Computed values

Q: What does r2SCAN+SOC give for an aluminum substitutional on indium (AlIn) in La3RhIn3Si2 in P31m, no. 157 (site fraction 1/9)?
A: The electronic density of states near the Fermi level (within about 0.4 eV) is 0.397 states/eV per atom.

Task: estimate the LDA result for a silver substitutional on copper (AgCu) (site 1 of 2) in Cu3SbSe4 in I-42m, no. 121 (site fraction 1/12) (remark: doubtful: it includes the strain energy of another functional's geometry).
Answer: substitutional energy 0.27 eV

Q: What does MACE-MPA-0 (machine-learned potential) give for the stannite CuZn2InS4(100) surface (film thickness 5.4 Å)?
A: The specific surface energy is 1.01 J m⁻².

Task: estimate the r2SCAN result for an antimony substitutional on tin (SbSn) in ordered Sn0.2Si0.8 in C2/m, no. 12 (site fraction 1/6).
Answer: a 13.24 Å, b 4.005 Å, unit cell dimension c 9.759 Å, average distance from the dopant site to its 4 nearest neighbors 2.609 Å and ΔV_atom/V_atom -0.284 %

Task: estimate the PBEsol result for Rb2NaRuF6 in Fm-3m, no. 225.
Answer: electronic density of states near the Fermi level (within about 0.4 eV) 0.457 states/eV per atom, spin polarisation of the electronic states near the Fermi level -82.36 % and maximum spin magnetic moment on a single atom 0.680 Bohr magnetons

Q: What does HISS give for a scandium substitutional on strontium (ScSr) in SrWO4 in C2/c, no. 15 (site fraction 1/4)?
A: The calculated max. energy gap near EF is 3.598 eV, the calculated E_LUMO − E_HOMO is 1.910 eV and the total magnetization of the cell is 1 Bohr magnetons.

Task: estimate the rev-vdW-DF2 result for a tellurium substitutional on selenium (TeSe) in Sc5Se4 in I4/m, no. 87 (site fraction 1/12).
Answer: electronic density of states near the Fermi level (within about 0.4 eV) 0.864 states/eV per atom

Q: What does r2SCAN+D3(BJ)-ATM give for Ta substituting for W in HfW2O8 in P-3m1 (1 in 6)?
A: The substitutional energy is 0.85 eV.

Task: estimate the r2SCAN result for NbCo3C4 in Pm-3m, no. 221.
Answer: average volume per atom 9.0 Å³ per atom

Q: What does PBEsol give for Fe3Ni4 in Immm, no. 71?
A: The magnetic moment per atom is 1.45 Bohr magnetons per atom.

Q: What does LDA give for AgPtAu2Al4 in P2_1, no. 4 (remark: doubtful: it includes the strain energy of another functional's geometry)?
A: The energy of mixing ΔE_mix (reference states: AgAuAl2 and PtAuAl2, both in space group P-1) is -10.72 meV atom⁻¹.

Task: estimate the HSE06 result for ordered Si0.5Sn0.5 in P4_322, no. 95.
Answer: a 6.005 Å, unit cell dimension c 5.949 Å, density 4.546 g/cm^3, mean nearest-neighbour distance 2.518 Å and shortest distance between non-H atoms 2.431 Å

Q: What does HSE06 give for the BaPt4In6(001) surface in I-42m, no. 121 (film thickness 5.0 Å)?
A: The work function Φ is 4.00 eV.

Task: estimate the LDA result for a chlorine substitutional on selenium (ClSe) in Sn3SeTe2 in P-3m1, no. 164 (site fraction 1/4) (remark: doubtful: it includes the strain energy of another functional's geometry).
Answer: substitutional energy -0.07 eV

Task: estimate the HSE12 result for a neutral Y vacancy (site 1 of 3) in MgY3Ag4 in P4/mmm (32-atom cell).
Answer: electronic density of states near the Fermi level (within about 0.4 eV) 0.565 states/eV per atom

Task: estimate the HSE06 result for an aluminum substitutional on zinc (AlZn) in ordered Hg0.5Zn0.5Se in P-4m2, no. 115 (site fraction 1/8).
Answer: substitutional energy 0.53 eV

Q: What does PBEsol give for TiFe4In in F-43m, no. 216 (remark: doubtful)?
A: The electronic density of states near the Fermi level (within about 0.4 eV) is 0.795 states/eV per atom, the spin polarisation of the electronic states near the Fermi level is -5.78 % and the maximum spin magnetic moment on a single atom is 1.700 Bohr magnetons.

Q: What does r2SCAN give for the neutral titanium vacancy (VTi) (site 4 of 4) in Ti4CuAl5 in P3m1, no. 156 (40-site supercell, all Δμ = 0 relative to the elemental phases)?
A: The defect formation energy is 2.57 eV.

Q: What does r2SCAN+SOC give for a zinc substitutional on aluminum (Zn(Al)) in V2Rh9Al in P4/mmm, no. 123 (site fraction 1/4)?
A: The electronic density of states near the Fermi level (within about 0.4 eV) is 0.777 states/eV per atom.

Q: What does PBEsol give for CsPdC2N2Br in I4/mmm, no. 139?
A: The formation energy is -0.26 eV/atom.

Task: estimate the r2SCAN result for the La3Pd2CuIn3(10-10) surface in P-62m, no. 189 (film thickness 6.6 Å).
Answer: specific surface energy 1.13 J m⁻²

Q: What does r2SCAN give for a neutral tin-on-gold antisite defect (SnAu) (next to 3 Bi, 2 Cu and 3 Sn) in Au2Cu2Sn3Bi in P3m1, no. 156 (32-atom simulation cell)?
A: The electronic density of states near the Fermi level (within about 0.4 eV) is 0.396 states/eV per atom.

Task: estimate the HSE06 result for a neutral In-on-Ga antisite in In6Ga in C2/m (28-atom cell, In-rich) (remark: doubtful: it includes the strain energy of another functional's geometry).
Answer: defect formation energy 0.20 eV

Q: What does HSE06 give for the IrTe5(010) surface in C2/m, no. 12 (film thickness 8.1 Å)?
A: The electronic density of states near the Fermi level (within about 0.2 eV) is 0.430 states/eV per atom.